Simulation summary

[HSE06] wurtzite AlN co-doped with Sr (12.5% of cation sites) and Ti (12.5% of cation sites), fully relaxed, single Al36Sr6Ti6N48 SQS: longitudinal acoustic velocity along c (open circuit) = 8.96 km s⁻¹
[B2GP-PLYP-D3(BJ)//ωB97X-D3(BJ)] gaseous V(NEtMe)4⁻, triplet, anion of: tetrakis(ethylmethylamido)vanadium (remark: the singlet is spin-contaminated, so the true gap is probably about twice this): singlet–triplet splitting ΔE_ST (singlet minus triplet, no ZPE) = 0.45 eV
[r²SCAN+rVV10] a free-standing (-111) film of 3 cation layers cut from monoclinic (P21/c) HfO2, with 4 × (O replaced by 2 F) on each face per 44 Å² cell (remark: not checked against measurements; the k-mesh can miss a band edge): ionisation potential averaged over the two faces = 10.08 eV, χ (mean of both faces) = 4.89 eV, calculated E_g (counting any surface states) = 5.18 eV
[DD-RSH-CAM] tetragonal PbTiO3 in P4mm, interstitial Mg (remark: a lower state may be missing; this method missed its lab check): (2+/1+) CTL above the VBM = 2.69 eV, (2+/1+) CTL below the CBM = 1.19 eV
[scalar-relativistic CCSD(T)] an isolated pair of neutral Ni and Cu atoms, lowest electronic state found, relative to the separate atoms (remark: not checked against measurements; less sure, as one determinant describes the pair poorly): interaction energy at a separation of 1.2 Å = 30.58 eV
[r²SCAN-D4//ωB97X-D3(BJ)] the product complex of the gas-phase protolysis Ni(CH2CHCH2)2 + CH3OH → Ni(CH2CHCH2)(CH3O) + CH3CHCH2, singlet (remark: not checked against measurements): H_rel (298 K, separated reactants as zero) = -25.0 kJ mol⁻¹
[LAK on r²SCAN geometries] amorphous InGaZnO4 (a-InGaZnO4), Zn atom (bonded to 4 O; to 5 O without the defect; 2.50 Å from the defect) at an O vacancy holding one H (charge -1; as H on metal; the missing O was bonded to 2 Ga and 1 Zn; nearest metals Ga at 1.9 Å, Zn at 2.5 Å, Ga at 2.9 Å, Ga at 3.1 Å and In at 3.6 Å) (remark: such values missed their lab check; a learned potential made the glass; metals trap two of the electrons, and in HSE06 such forms are almost never as stable as charge +1; includes a lasting rearrangement of the glass): zinc-67 quadrupolar coupling C_Q = 22.4 MHz
[PBEsol (partly with r²SCAN force constants) + T-matrix and Boltzmann transport] α-alumina in R-3c, arsenic incorporated on the oxygen sublattice, 1E20 defects/cm3 of charge +5, As shifted off its lattice site (interstitial-like, adjacent vacancy), no phonon scattering by carriers, direction-averaged (remark: the same calculation in r2SCAN missed its lab check on dopants that give free carriers; the defect's scattering is probably a little low; rough, as an atom is too loosely held to be harmonic): lattice thermal conductivity at 300 K with defect scattering from force-constant changes only = 21.4 W/m-K
[transition-state theory on rev-vdW-DF2//r²SCAN+rVV10] a-Si3N4 surface bearing 4.3 NH2 groups and 4.3 NH groups per nm², reaction [C5H7O2]* + HfI4 → I* + [C5H7O2]HfI3 at a full inhibitor layer of acetylacetone (enol) (bound by Hacac + NH2* → C5H7O2* + NH3; 3.4 per nm²), A = 1.16 nm², P = 10 Pa (remark: not checked against measurements; a higher saddle may lie on the way; its edge-sharing tetrahedra may be unusually reactive; one patch of a glass that a learned potential made; the slab has a lower form; with estimated vibrations): Arrhenius parameter E_a for the rate constant from the adsorbed state at 250 °C = 3.88 eV, common logarithm of the forward reaction rate coefficient (per second, from the adsorbed state) at 250 °C = -24.3, log10 of the back-reaction rate constant in s⁻¹ at 250 °C = -16.4, log10 of the probability of reaction per gas-surface collision at 250 °C = -31.6
[PBEsol] pseudomorphic Pb/Mg(0001) (remark: the same calculation in r2SCAN+rVV10 missed its lab check on wetting): differential formation energy per atom of monolayer 1, unstrained bulk metal reference (wetting if negative) = -0.06 eV, ΔE per atom for adding monolayer 2 from unstrained bulk metal = 0.27 eV, excess surface energy of the monolayer-covered substrate over the bare substrate, bulk-metal reference = -0.12 J/m², energy per atom to bury the first monolayer beneath the top substrate layer = 0.13 eV
[PBEsol ΔSCF on HSE06 geometries] SiO2 on Si(001) (model 4), O atom (bonded to 1 Si at 1.53 Å; 0.0 Å from the defect's centre; 7.5 Å into the amorphous SiO2 from the interface) at an O dangling bond (backed by one Si) (charge -1; 7.5 Å into the amorphous SiO2 from the interface) in a stack (remark: atoms' shifts narrowly missed their lab check; one small model of the interface): ΔE_B(O 1s) relative to the same atom in the defect-free system = -5.20 eV, initial-state O 1s binding energy shift relative to the same atom in the defect-free structure = -4.25 eV, final-state contribution to the O 1s core-level shift relative to the same atom without the defect = -0.95 eV
[rev-vdW-DF2 with HSE06 band edges] ferroelectric lithium tantalate, germanium incorporated on the lithium sublattice, Δμ_i = 0 for all elements, relative to the elemental phases (remark: not checked against measurements): defect formation energy with E_F halfway between the VBM and CBM = 1.24 eV, stable charge state q at midgap E_F = 3 e
[harmonic transition-state theory on optB88-vdW//rev-vdW-DF2] the reaction CoCl* → Co* + Cl* on Si-terminated CoSi2(111) (remark: the same calculation in rev-vdW-DF2 missed its lab check on barriers): log10 k_f(200 °C) in s⁻¹ = 7.8, log10 k_f(300 °C) in s⁻¹ = 8.6, log10 k_f(400 °C) in s⁻¹ = 9.3, log10 of the reverse rate constant in s⁻¹ at 300 °C, per site at unit coverages = 9.0
[HSE06 on r²SCAN geometries] amorphous In-Ga oxide (In:Ga = 1:1), Ga atom (bonded to 4 O at 1.83 to 1.91 Å), defect-free, quenched sample 2 (remark: such values missed their lab check; a learned potential made the glass): C_Q(⁷¹Ga) = -20.7 MHz
[RPBE//r²SCAN+rVV10] clean NiSi(010) facet (space group No. 62 in the Pnma setting, shortest lattice vector b), reaction HfCl4 → HfCl3* + Cl* (with further changes of bonds), supercell area of 1.13 nm² (remark: r2SCAN+rVV10 missed its lab check on barriers; includes a rearrangement of the surface; the slab has a lower form): E_a from the adsorbed state = 0.13 eV
[r2SCAN] polar orthorhombic (Pca21) Hf0.5Zr0.5O2 with Y on 6.25% of the cation sites and compensating vacancies on 1.56% of the O sites, (111) film at 0% biaxial strain, one quasi-random Hf15Zr15Y2O63 cell (remark: not checked against measurements): average low-frequency dielectric constant at constant strain = 23.6, static relative permittivity ε_r along the film normal at constant strain = 23.3, ⟨ε_∞⟩ = 4.79, static k value along the long a-axis at fixed strain = 20.4, ε_b at fixed strain (static) = 25.1, static k value along the polar c axis at fixed strain = 25.4
[r²SCAN+rVV10] zinc blende Al0.83Sc0.17N doped with 12.5% Y on the cation sites, fully relaxed, single Al34Sc8Y6N48 SQS: effective coordination number of N = 3.7, average bond length of N = 1.950 Å
[ωB97X-D3(BJ)] intermediate of the gas-phase abstraction RuCl2(CO)3 + H → RuCl(CO)3 + HCl, doublet, with both the old and the new bonds, off the path: entropy minus the summed entropies of the isolated reactants, all at 1 bar and 298 K = -84.4 J/(mol K), internuclear distance R(Cl–H) of the additional bond between the two reactant fragments = 2.00 Å, MBO of the extra Cl–H bond between the two reactants = 0.17, Hirshfeld charge of the first reactant fragment = -0.11 e, net spin population on the first reactant fragment = 1.00
[transition-state theory with Eckart tunneling on PW6B95-D3(BJ)//ωB97X-D3(BJ)] the gas-phase reaction Si(CH3)3(NHSi(CH3)3) + Si(OH)3(Si(OH)3) → Si(CH3)3(Si(OH)3) + Si(CH3)3(NHSi(OH)3), second reactant: a molecular model of an oxygen vacancy, which is an Si-Si bond; surface modeled: silica (remark: not checked against measurements): log10 of the high-pressure-limit rate constant (cm³ molecule⁻¹ s⁻¹) at 100 °C = -33.8, log10 of the high-pressure-limit rate constant (cm³ molecule⁻¹ s⁻¹) at 200 °C = -30.6, log10 of the high-pressure-limit rate constant (cm³ molecule⁻¹ s⁻¹) at 300 °C = -28.6, log10 of the high-pressure-limit rate constant (cm³ molecule⁻¹ s⁻¹) at 400 °C = -27.1
[r²SCAN+rVV10 on r²SCAN geometries] a-SiO2 (1 OH : 6 Si) with a single Ru interstitial, -1 charge state, Fermi level at the middle of the gap, averaged over supercells using the most stable site in each (remark: not checked against measurements; the glass is a bond-switching model): solution energy relative to bulk Ru = 5.65 eV, solution energy relative to a free Ru atom = -1.02 eV
[r²SCAN ΔSCF on r²SCAN+rVV10 geometries] hydroxylated hexagonal La2O3(0001), with 10.0 OH per nm², C atom (in C4H12HfN2; bonded to 3 H and N; one of 4 alike) of the adsorbed product of the step O-H* + O-Hf(NMe2)3* → (O)2Hf(NMe2)2* + HNMe2 (earlier: Hf(NMe2)4 binds at O-H and loses NMe2 as HNMe2), coverage 0.83 per nm² (remark: not checked against measurements; one of several forms of this termination; the surface is metastable, as it has a lower form; the product may have lower forms; a little less sure, as it converged slowly): C 1s binding energy shift relative to C bonded to 3 H and one N in gas-phase TDMAH = -1.66 eV, C 1s binding-energy shift due to final-state effects, relative to carbon bonded to 3 H and N in gaseous tetrakis(dimethylamido)hafnium = -0.73 eV
[transition-state theory on rev-vdW-DF2//r²SCAN+rVV10] amorphous Ta2O5 surface bearing 4.7 OH groups per nm², reaction O-H* + Hf(OtBu)4 → O-Hf(OtBu)3* + tBuOH (Hf(OtBu)4 = tetrakis(tert-butoxo)hafnium), A = 1.27 nm², P = 10 Pa (remark: this method missed its lab check on sticking probabilities; a higher saddle may lie on the way; a lower path may exist; crowded by its periodic images; one patch of a glass that a learned potential made; the slab has a lower form): Arrhenius parameter E_a for the rate constant from the adsorbed state at 250 °C = 0.05 eV, common logarithm of the forward reaction rate coefficient (per second, from the adsorbed state) at 250 °C = 11.4, log10 of the back-reaction rate constant in s⁻¹ at 250 °C = 12.9, log10 of the probability of reaction per gas-surface collision at 250 °C = 0.0
[transition-state theory on rev-vdW-DF2//r²SCAN+rVV10] pristine (100) surface of TiN, reaction [C4H9O3P]H* + MoF6 → [C4H9O3P]MoF5* + HF at a full inhibitor layer of butylphosphonic acid (bound by BuPO3H2 → PC4H10O3* + ½ H2; 5.6 per nm²), A = 1.78 nm², P = 10 Pa (remark: not checked against measurements; from a constrained structure, not a true saddle; its electronic state is in doubt; with estimated vibrations): log10 of the probability of reaction per gas-surface collision at 400 °C = -31.8
[harmonic transition-state theory on r²SCAN+rVV10//rev-vdW-DF2] elementary step CH3C(C)CH* → CH3CC* + CH* on Al3Sc(111) with mixed Al/Sc termination (remark: the same calculation in rev-vdW-DF2 missed its lab check on barriers): log10 k_f(200 °C) in s⁻¹ = -0.5, log10 k_f(300 °C) in s⁻¹ = 1.9, log10 k_f(400 °C) in s⁻¹ = 3.7, log10 of the reverse rate constant in s⁻¹ at 300 °C, per site at unit coverages = 5.7
[rev-vdW-DF2] the reaction SiClCH2CHCH2* → CH2CHCH2* + SiCl* on Si-terminated MnP-type RhSi(011) (axes b < a < c) (remark: not checked against measurements): reaction energy for separately adsorbed reactants and products = 0.26 eV
[r2SCAN] a-Ga-Zn-O (cation ratio Ga:Zn = 1:5), Zn atom (bonded to 4 O; 3.16 Å from the defect) at interstitial H (charge -1; as H on metal; nearest metals Zn at 1.6 Å, Zn at 2.7 Å, Zn at 2.8 Å, Zn at 3.0 Å and Zn at 3.2 Å) (remark: not checked against measurements; a learned potential made the glass; usually not the lowest form at this charge; includes a lasting rearrangement of the glass; without the cell's charged background, about 0.2 eV higher per unit of positive charge; with the core hole its sign may differ): initial-state contribution to the Zn 1s binding energy shift from the average over Zn atoms in the defect-free film = 0.04 eV, change in the atom's initial-state Zn 1s binding energy on introducing the defect = -0.10 eV
[r²SCAN+rVV10] bare (110) face of tungsten, inhibitor layer of C6H6 (bound by C6H6 → C6H5* + ½ H2), 1.48 nm² supercell, coverage of 0.7 molecules/nm²: average carbon–tungsten distance for the bonds that attach the adsorbate to the surface = 2.36 Å, mean Bader charge of the largest adsorbed fragment of a molecule = -1.25 e, change in cell dipole moment relative to the uninhibited surface, positive with the positive end outward = 0.42 e Å
[rev-vdW-DF2] SiH2Br2/Mo(110) (remark: this method missed its lab check; some starts fell apart, so it may be short-lived): adsorbate binding energy (negative = attractive) = -2.72 eV, formation energy taking HBr(g), SiH4(g) and H2(g) as reference states = -4.24 eV
[PBEsol on r²SCAN+rVV10 geometries] Sc-substituted CaTiO3 perovskite (2 Sc replacing Ti, 1 O vacancy, 8-f.u. cell), lowest-energy configuration found, zero stress, space group P1, pseudocubic axes with a ≤ b ≤ c (remark: not checked against measurements): site-averaged aa component of the Ti Born effective charge tensor = 6.02 e, average Born effective charge of Ti along the b axis = 6.09 e, mean cc component of the Born effective charge tensor of Ti = 5.12 e, site-averaged aa component of the O Born effective charge tensor = -2.82 e, average Born effective charge of O along the b axis = -2.83 e, mean cc component of the Born effective charge tensor of O = -2.64 e
[LAK + Boltzmann transport] face-centered cubic Ir(100) with randomly deposited, annealed O at an areal density of 4.2 atoms/nm², average of 2 samples, 118 Å² surface supercell (remark: the same calculation in r2SCAN missed its lab check): diffusivity of surface scattering, 1 - p (0 if perfectly specular) = 0.686, dρ/d(1/t) per surface in the thick-film limit = 5.15 μΩ cm nm
[r²SCAN+rVV10] wurtzite-structure AlN with 8.33% of its cation sites occupied by Sc, Al44Sc4N48 SQS (one configuration), (0001) film strained biaxially by -3%, homogeneous +P to -P or reverse switching through the layered hexagonal structure: transition-state cell volume normalised by the number of cation sites = 18.50 Å3, c/a ratio at the transition state = 1.510, calculated E_g (at the transition state) = 3.18 eV
[RPBE//PBE0-D3(BJ)] gas-phase reaction Al(CH3CH(CH2)CH3)2Cl → AlCl + CH3CH(CH3)CH2CH2CH(CH3)CH3 (remark: not checked against measurements): enthalpy change for the reaction at 298 K = 70.5 kJ mol⁻¹